First-principles data

[r²SCAN] excess W atom in non-crystalline SiO2, q = +1, EF = Eg/2 above the VBM, average of the lowest-energy sites of all cells (remark: not checked against measurements; a learned potential made the glass): solution energy with bulk tungsten as the reference state = 5.59 eV, solution energy with a gas-phase W atom as reference = -2.34 eV
[optB86b-vdW on r2SCAN geometries] IrO2 (iridium oxide) [P4_2/mnm], manganese-on-iridium substitution (remark: not checked against measurements): Mn impurity formation energy, referenced to bulk Mn and bulk Ir = -2.54 eV
[PBEsol on r2SCAN geometries] an extra Cu atom in amorphous WO3, charge +2, Fermi level at mid-gap, mean over cells' lowest sites (remark: not checked against measurements; a learned potential made the glass; the glass settled further in some cells): solution energy with bulk copper as the reference state = -1.07 eV
[r2SCAN+rVV10 on rescaled r2SCAN geometries] TiC (titanium carbide) [Fm-3m], bound I–vacancy pair, with the vacancy on the Ti site,, vacancy creation plus I insertion beside 6 C, HI dissociating to supply I and give off H2, removed Ti at the pure element's chemical potential (remark: not checked against measurements): solution energy without ZPE correction = 10.15 eV, energy of dissolution (r2SCAN ZPVE included) = 10.17 eV
[HSE06 on r2SCAN geometries] extra Ti atom in organosilicate glass (SiCOH) whose bridges are one-quarter CH2, q = +3, EF = Eg/2 above the VBM, average of the lowest-energy sites of all cells (remark: not checked against measurements; the glass is a bond-switching model): solution energy with a gas-phase Ti atom as reference = 0.86 eV
[r2SCAN+rVV10 on r2SCAN geometries] an extra Ir atom in amorphous La2O3, charge +3, Fermi level at mid-gap, mean over cells' lowest sites (remark: not checked against measurements; a learned potential made the glass; the glass settled further in some cells): solution energy with bulk iridium as the reference state = 2.00 eV, solution energy with a gas-phase Ir atom as reference = -5.58 eV
[optB86b-vdW on r2SCAN geometries] TiSi2 (titanium disilicide) [Cmcm], aluminum-on-silicon substitution, most stable of the symmetry-inequivalent sites, chemical-potential limits from the pure elements or the onset of spontaneous vacancies, other compounds neglected (remark: not checked against measurements): heat of solution of bulk aluminum at the Ti-rich limit = -0.91 eV, heat of solution of bulk aluminum at the Si-rich limit = -0.06 eV
[PBEsol on r2SCAN geometries] CuAl2 (copper dialuminide) [I4/mcm], lanthanum-on-copper substitution (remark: not checked against measurements; the whole cell distorts, so it may depend on the cell's size): La impurity formation energy, referenced to bulk La and bulk Cu = 3.16 eV